Simulation summary

* W_Cu at the Al-terminated θ-CuAl$_{2}$(001)/O-terminated α-quartz SiO$_{2}$(0001) coincidence interface, one solute per 1.08 nm² of interface, lattice-matched at 3:5 surface cells with a 15° twist, mismatch strain of 3.5% and -0.4% taken up by SiO$_{2}$: PBEsol (remark: not checked against measurements; an idealized interface, with no sites tried inside the SiO2; the partner has distorted) minimum segregation energy over all sites, relative to a substitutional site in bulk CuAl$_{2}$ (negative if bound) -1.10 eV
* substitutional Mo on the Cu sublattice at the (211) twin boundary in θ-CuAl$_{2}$, substituted for Cu where the boundary is most open, one solute atom per 0.74 nm² of grain boundary: r2SCAN (remark: not checked against measurements) energy of the segregated solute minus that of the solute on a substitutional site in bulk CuAl$_{2}$ -0.79 eV
* Si substituting for Al at the coincidence interface of Al-terminated θ-CuAl2(001) with Ta-terminated WC-type TaN(0001), one solute atom per 1.08 nm², matched at 3:15 surface cells, rotated by 15°, TaN strained by 0.1% and -3.7%: RPBE (remark: not checked against measurements; an idealized interface, with no sites tried inside the TaN) minimum segregation energy over all sites, relative to a substitutional site in bulk CuAl$_{2}$ (negative if bound) -0.40 eV
* Mn-for-Cu substitution at the Al-terminated θ-CuAl$_{2}$(001)‖TiN(001) coincidence interface, one solute per 0.72 nm² of interface, lattice-matched at 1:4 surface cells with a 0° twist, mismatch strain of 0.3% and 0.3% taken up by TiN: PBEsol (remark: not checked against measurements; an idealized interface, with no sites tried inside the TiN) minimum segregation energy over all sites, relative to a substitutional site in bulk CuAl$_{2}$ (negative if bound) -0.53 eV